crystal; space group; theory; DFT band gap in the rock-salt structure [eV]
MgPo; F-43m; the relaxation of a second structure type (r²SCAN); 0.47
hexagonal germanium monosulfide; P63mc; the relaxation of a second structure type (r²SCAN); 0.00